Calculated properties

According to HSE06, the (111) surface of EuPd3 (Pm-3m) (4.7 Å film) (remark: doubtful: it includes the strain energy of another functional's geometry) has a γ_surf of 1.04 J/m2.
At the SOGGA level, the (010) surface of MgLu2TiO6 (P21/c) (8.3 Å film) (remark: doubtful: it includes the strain energy of another functional's geometry) shows a γ_surf of 1.42 J/m2.
At the PBEsol level, CuZn₈ (1 1 0) (No. 139) (11.4 Å film) shows a γ_surf of 1.13 J/m2.
According to HSE06, Sr₃In₄Ge₂ (1 1 0) (No. 12) (8.6 Å film) (remark: doubtful: it includes the strain energy of another functional's geometry) has a γ_surf of 0.66 J/m2.
According to r2SCAN, the (001) surface of ZnMoO4 (P2/c) (4.9 Å film) has a γ_surf of 0.54 J/m2.
At the PET-OMAD-S (machine-learned potential) level, the (11-20) surface of CaZrP2 (R3m) (9.4 Å film) shows a γ_surf of 1.17 J/m2.
According to r2SCAN, ScHf₂NiCu₂Al₃ (0 1 0) (No. 38) (11.1 Å film) has a γ_surf of 2.26 J/m2.
According to PBEsol, PuRh₃ (1 1 1) (No. 221) (11.4 Å film) has a γ_surf of 2.10 J/m2.
According to HSE06, HfCoSi₃ (1 0 0) (No. 65) (7.6 Å film) (remark: doubtful: it includes the strain energy of another functional's geometry) has a γ_surf of 2.06 J/m2.
According to PET-OMat-S (machine-learned potential), Zn₃In (0 1 0) (No. 63) (12.6 Å film) has a γ_surf of 0.29 J/m2.
According to r2SCAN, the (10-10) surface of Ti5V7 (P-3m1) (12.9 Å film) has a γ_surf of 1.98 J/m2.
According to N12-SX, the (001) surface of Ta4In (I4/m) (6.9 Å film) (remark: doubtful: it includes the strain energy of another functional's geometry) has a γ_surf of 2.83 J/m2.